Simulation summary

Compound & Symmetry & System & Functional & Result \\
\hline
LuTaO4 & P2/c & +1.5% uniaxial strain along [100] & GGA-PBE & ΔE vs. the undeformed cell 1.416 meV atom⁻¹; longitudinal stress in uniaxial tension (+) or compression (−) 2.475 GPa \\
MoTiCaO$_6$ & P312, no. 149 & -2% strain applied along the [0001] axis & GGA-PBE & ΔE vs. the undeformed cell 1.458 meV atom⁻¹; longitudinal stress in uniaxial tension (+) or compression (−) -1.814 GPa \\
W4MoN5 & P-6m2 & -0.5% uniaxial strain along [0001] & MACE-MPA-0 (machine-learned potential) & ΔE vs. the undeformed cell 0.652 meV atom⁻¹; longitudinal stress in uniaxial tension (+) or compression (−) -4.214 GPa \\
ordered Mg$_{0.75}$Zn$_{0.25}$O & Pmm2, no. 25 & (010)-plane biaxial strain: +0.75% & GGA-PBEsol & ΔE vs. the undeformed cell 0.862 meV atom⁻¹; average in-plane normal stress (+ tensile, − compressive) 1.820 GPa \\
B20 MnSi & P213 & +1% biaxial strain in the (001) plane, other dimensions held & MACE-MPA-0 (machine-learned potential) & ΔE vs. the undeformed cell 3.060 meV atom⁻¹; average in-plane normal stress (+ tensile, − compressive) 4.070 GPa \\
ordered WS$_{1.5}$Se$_{0.5}$ & - & nanosheet, uniaxial strain ε$_{xx}$ = +1%, x ∥ shortest lattice vector & GGA-PBE & ΔE vs. the undeformed cell 1.109 meV atom⁻¹; uniaxial stress (tension positive) 1.278 N/m \\
ordered W$_{0.5}$Mo$_{0.5}$Se$_2$ & - & nanosheet, uniaxial strain ε$_{xx}$ = +0.8%, x ∥ shortest lattice vector & PET-OMat-S (machine-learned potential) & ΔE vs. the undeformed cell 0.594 meV atom⁻¹; uniaxial stress (tension positive) 0.744 N/m \\
AlGaSc$_2$N$_4$ & Imm2, no. 44 & +0.5% strain applied along the [010] axis & MACE-MPA-0+D3(BJ) (machine-learned potential) & ΔE vs. the undeformed cell 0.219 meV atom⁻¹; longitudinal stress in uniaxial tension (+) or compression (−) 1.364 GPa \\
ordered Hf$_{0.25}$Ti$_{0.75}$N & C2/m, no. 12 & (100)-plane biaxial strain: +2.4% & SevenNet-0 (machine-learned potential) & ΔE vs. the undeformed cell 12.63 meV atom⁻¹; average in-plane normal stress (+ tensile, − compressive) 8.473 GPa \\
Al$_2$B$_4$N$_5$P & Cm, no. 8 & (001)-plane biaxial strain: +1.6% & rev-vdW-DF2 & ΔE vs. the undeformed cell 5.336 meV atom⁻¹; average in-plane normal stress (+ tensile, − compressive) 4.682 GPa \\
ordered GaP$_{0.4}$As$_{0.6}$ & R3m, no. 160 & +2.25% uniaxial deformation along [11$\bar{2}$0], cell otherwise fixed & GFN1-xTB (tight binding) & ΔE vs. the undeformed cell 3.904 meV atom⁻¹; longitudinal stress in uniaxial tension (+) or compression (−) 2.323 GPa \\
cubic TiBaO$_3$ & Pm$\bar{3}$m, no. 221 & (110)-plane biaxial strain: +1.5% & rigid-ion Morse (force field) & ΔE vs. the undeformed cell 6.047 meV atom⁻¹; average in-plane normal stress (+ tensile, − compressive) 4.922 GPa \\
Fe$_3$LaBa$_2$O$_9$ & P$\bar{3}$m1, no. 164 & -1% strain applied along the [11$\bar{2}$0] axis & PET-OMat-S (machine-learned potential) & ΔE vs. the undeformed cell 0.820 meV atom⁻¹; longitudinal stress in uniaxial tension (+) or compression (−) -2.117 GPa \\
ordered GeSe$_{0.5}$S$_{0.5}$ & Pmc2$_1$, no. 26 & (001)-plane biaxial strain: +1.2% & rev-vdW-DF2 & ΔE vs. the undeformed cell 1.820 meV atom⁻¹; average in-plane normal stress (+ tensile, − compressive) 1.115 GPa \\
In$_3$ScB$_3$ & R3m, no. 160 & (0001)-plane biaxial strain: +1.5% & PET-OMat-S (machine-learned potential) & ΔE vs. the undeformed cell 4.738 meV atom⁻¹; average in-plane normal stress (+ tensile, − compressive) 2.334 GPa \\
KNaSbNbO$_6$ & F$\bar{4}$3m, no. 216 & (110)-plane biaxial strain: +3%, cell clamped out of plane & GGA-PBE & ΔE vs. the undeformed cell 25.42 meV atom⁻¹; average in-plane normal stress (+ tensile, − compressive) 10.21 GPa \\
NiFeB$_2$ & Pmc2$_1$, no. 26 & +1.5% [001]/[010] shear strain & PET-MAD-S 1.6 (machine-learned potential) & ΔE vs. the undeformed cell 0.697 meV atom⁻¹; shear stress 1.991 GPa \\
WNbCN & Pmma, no. 51 & (001)-plane biaxial strain: -4.5% & PET-OMAD-S (machine-learned potential) & ΔE vs. the undeformed cell 81.80 meV atom⁻¹; average in-plane normal stress (+ tensile, − compressive) -28.55 GPa \\
ordered Mg$_{0.5}$Zn$_{0.5}$Se & R$\bar{3}$m, no. 166 & +2% strain applied along the [0001] axis & GGA-PBE & ΔE vs. the undeformed cell 2.536 meV atom⁻¹; longitudinal stress in uniaxial tension (+) or compression (−) 2.092 GPa \\
Sn$_2$CuPt & P$\bar{3}$m1, no. 164 & (0001)-plane biaxial strain: -0.8% & PET-OMAD-S (machine-learned potential) & ΔE vs. the undeformed cell 1.404 meV atom⁻¹; average in-plane normal stress (+ tensile, − compressive) -1.453 GPa \\
Al$_2$CuAg & R3m, no. 160 & (11$\bar{2}$0)-plane biaxial strain: +1% & PET-MAD-S 1.6 (machine-learned potential) & ΔE vs. the undeformed cell 1.457 meV atom⁻¹; average in-plane normal stress (+ tensile, − compressive) 1.567 GPa \\
Fe3CoB4 & Pm & -2% uniaxial strain along [001] & PET-OMat-S (machine-learned potential) & ΔE vs. the undeformed cell 2.786 meV atom⁻¹; longitudinal stress in uniaxial tension (+) or compression (−) -5.629 GPa \\
trigonal Te & P3221 & -4.5% uniaxial strain along [1-100] & PBE+D3(BJ) & ΔE vs. the undeformed cell 6.948 meV atom⁻¹; longitudinal stress in uniaxial tension (+) or compression (−) -1.541 GPa \\
sphalerite ZnTe & - & -1.5% strain applied along the [110] axis & GGA-PBE & ΔE vs. the undeformed cell 1.276 meV atom⁻¹; longitudinal stress in uniaxial tension (+) or compression (−) -0.934 GPa \\